Hg$_{4}$Ag$_{3}$ intermetallic in I4/mmm
functional: DFT-LDA
density of states within about 0.2 eV of the Fermi level: 0.310 states/eV per atom